HSE06 on r2SCAN+rVV10 geometries predicts that a freestanding ZrO$_{2}$ membrane with (010) faces and 6 cation layers, derived from the monoclinic P21/c polymorph (with 1 × (3 O replaced by 2 N) on each face per 27 Å² cell) (remark: not checked against measurements; the k-mesh can miss a band edge) has an electron affinity from the bulk CBM, averaged over both surfaces of 3.62 eV.
r2SCAN+rVV10 gives an unsupported (111) nanosheet comprising 5 cationic layers of orthorhombic Pca21-HfO$_{2}$ (polar axis c, at +3% biaxial strain, with 1 × (OH⁻ added on the positive face and H⁺ added on the negative face) per 48 Å² cell) (remark: not checked against measurements; sensitive to the arrangement of H; the k-mesh can miss a band edge) a χ (bulk CBM, P⁺ surface) of 2.28 eV and an electron affinity (EA) based on the bulk conduction band edge, on the face with negative polarisation charge of 1.41 eV.